First-principles data

Crystal	System	Method	Remark	E_bulk(parent crystal, same strain) − E_bulk(monoclinic P21/c, unstrained) [meV per cation]
t-ZrO2 (100) slab in vacuum (P42/nmc, 8 cation layers)	clean surfaces, biaxial strain ε = +3%, indices of the 3.6 × 3.6 × 5.2 Å bulk cell	r2SCAN on r2SCAN+rVV10 geometries	not checked against measurements	117.0